Computed values

r2SCAN gives an iron atom occupying a silicon lattice site (Fe_Si) in MoSi₂ (I4/mmm, #139) a relaxation volume in a 225-site supercell of 2.2 Å3, a nearest defect atom–Si distance of 2.55 angstrom, a QTAIM charge of the Fe defect atom of 0.35 e and a m_loc(Fe defect), sign relative to the total moment of the cell of 3.19 Bohr magnetons.
r2SCAN predicts that substitutional phosphorus (P_Cu) in Cu (Fm3̄m, #225) has a relaxation volume in a 216-site supercell of 0.7 Å3, a nearest defect atom–Cu distance of 2.53 angstrom and a QTAIM charge of the P defect atom of -0.57 e.
DD-r²SCAN gives an aluminum vacancy defect (v_Al) in zinc-blende AlAs (in its lowest form at each charge) (remark: the spin is unsure; not checked against measurements) a V_rel (q = 0) of -4.5 Å3, a formation energy sensitivity to equibiaxial tensile strain in the (001) plane for the defect with charge 0, ∂E_form/∂ε of 23 meV/% and a strain derivative of the defect formation energy under uniaxial tension along [110], charge state 0 of 11 meV/%.
PBEsol predicts that Mn on Mo's site in Mo (Im-3m) (remark: this method missed its lab check) has a relaxation volume ΔV_rel of -3.4 Å3, a rate of change of formation energy with (110) in-plane biaxial tensile strain of 64 meV/% and a strain coefficient of the formation energy for uniaxial stress along [100], tension positive of 29 meV/%.
DD-r²SCAN predicts that Re on C's site in C (Fd-3m) (in its lowest form at each charge) has a V_rel (q = 0) of 14.5 Å3, a (dE_f/dε_∥)_min over orientations, (001) biaxial strain, tension positive, q = 0 of -785 meV/%, a largest (most positive or least negative) strain derivative of the formation energy among defect orientations, (001) biaxial tension, q = 0 of -704 meV/%, a dE_f/dε for uniaxial stress ∥ [110] (ε > 0 in tension, q = 0, min. over orientations) of -388 meV/% and a strain derivative of the defect formation energy for uniaxial stress along [110] (tensile strain positive), charge state 0, maximum over defect orientations of -349 meV/%.
r2SCAN predicts that a cadmium atom occupying a nickel lattice site (Cd_Ni) in CsCl-type AlNi (remark: not checked against measurements) has a relaxation volume ΔV_rel of 11.5 Å3, a rate of change of formation energy with (001) in-plane biaxial tensile strain of -92 meV/% and a strain coefficient of the formation energy for uniaxial stress along [100], tension positive of -28 meV/%.
HSE06 predicts that the nitrogen–aluminum complex (N_O–Al_Ti) in anatase O₂Ti (in its lowest form at each charge) (remark: not checked against measurements) has an Ω_rel for q = +4 with EF at the valence-band maximum of 17.8 Å3, a V_rel (q = +4, EF = CBM) of 17.0 Å3, a slope of defect formation energy vs. (001) biaxial tensile strain, charge state +4, Fermi level at VBM of -129 meV/%, a minimum ∂E_form/∂ε over orientations, uniaxial tension along [100] with lateral relaxation, charge state +4, Fermi level at Ev of -127 meV/% and a maximum strain derivative of the defect formation energy over orientations, uniaxial tension along [100], charge state +4, Fermi level at the VBM of 24 meV/%.
DD-r²SCAN predicts that the vacancy–titanium complex (v_O–Ti_Hf) in polar orthorhombic HfO₂ (Pca2₁, #29) (in its lowest form at each charge) (remark: not checked against measurements) has an Ω_rel for q = +1 with EF at the valence-band maximum of -2.7 Å3 and a V_rel (q = +1, EF = CBM) of -0.9 Å3.